DFT results

4H-SiC (P6_3mc, #186), copper substitutional on silicon, 4H polytype, charge +1, spin 1, on the hexagonal site of Si, about C1 symmetry; r2SCAN on HSE06 geometries; summed spin population Σρ(C) 1.44 electrons; summed spin population Σρ(Cu) 0.45 electrons; summed spin population Σρ(Si) 0.11 electrons